{"formula": "tetragonal TiV4Mn5 intermetallic", "sg": "P4/mmm, No. 123", "xc": "r2SCAN meta-GGA", "mean interband ε2 from 800 to 2500 nm": 36}